Simulation summary

When Mg substituting for Hf in HfSe3 in P21/m (12.5% Mg) is calculated with rVV10, the density of states N(E) averaged over approximately EF ± 0.4 eV is 0.317 states/eV per atom.

We ran r²SCAN on YLuBiSbO8 in C2 and found that its atomic volume is 13 Å³/atom.

When Ga2Al2N3As in P1 is calculated with r2SCAN+D3(BJ)-ATM, the density of states N(E) averaged over approximately EF ± 0.4 eV is 0.040 states/eV per atom.

When TiRu2NiAlSi in I4mm is calculated with r²SCAN, the atomic volume is 13 Å³/atom.

We ran HSE on Li2AcBS4(100) in I-42m (12.6 Å thick layer) and found that its calculated lowest direct bandgap is 2.934 eV.

When a germanium substitutional on indium (next to 2 Ir) in BaIrIn4 in Pmma (1 out of 16) is calculated with r²SCAN, the substitutional energy is 0.1 eV.

We ran DFT-LDA on Hf3Ti2In in Cmmm and found that its density of states N(E) averaged over approximately EF ± 0.2 eV is 1.229 states/eV per atom.

When Co4FeNi3 in P-6m2 is calculated with WC (remark: doubtful: it includes the strain energy of another functional's geometry), the enthalpy of formation is 0.0 eV/atom.

We ran PET-MAD-S 1.6 (machine-learned potential) on Y4HfZrC6 in C2/m and found that its G_VRH is 81.27 GPa, its Young's modulus (Voigt–Reuss–Hill average) is 203.0 GPa, its highest Γ-point phonon frequency of the simulation cell is 537.4 1/cm, its formation energy referenced to the P-3m1 phases of Y2ZrC3 and Y2HfC3 is -0.290 meV atom⁻¹, its VRH Poisson's ratio is 0.249 and its speed of sound (longitudinal, polycrystalline) is 6.197 km s⁻¹.

We ran r2SCAN+rVV10 on FeCo5Al6(010) in Cmmm (6.0 Å thick layer) and found that its density of states N(E) averaged over approximately EF ± 0.2 eV is 0.536 states/eV per atom, its spin polarization near the Fermi level is -16.99 % and its largest atomic spin magnetic moment is 2.390 Bohr magnetons.

We ran r²SCAN on YNi2SiP(100) in I4mm (7.7 Å thick layer) and found that its γ_surf is 1.8 J/m^2.

We ran PBEsol+DMFT on LiFeSiO4 in Pc and found that its largest long-lived d-shell local moment in the paramagnetic state is 4.705 Bohr magnetons and its largest instantaneous d-shell moment m_inst is 4.732 Bohr magnetons.